DFT results

r2SCAN meta-GGA predicts that a monoclinic intermetallic Ru$_{5}$Rh(010) slab (space group Cm) (film thickness 6.7 Å) has a work function of 4.46 eV.
rVV10 predicts that Bi$_{\mathrm{Zr}}$ in trigonal Hf3 S7 Te1 Zr1 (space group P3m1) (1/4 substitution) has a substitution energy of 3.95 eV.
HSE06 hybrid DFT gives Y2Sc3InN6 (space group P4mm) a calculated widest gap near the Fermi level of 1.233 eV and a calculated gap between filled and empty levels of 1.233 eV.
optB86b-vdW predicts that Rb substituting for K in KYRuH6 (space group F-43m) (1 in 8) has a calculated widest gap near the Fermi level of 2.158 eV and a calculated gap between filled and empty levels of 2.158 eV.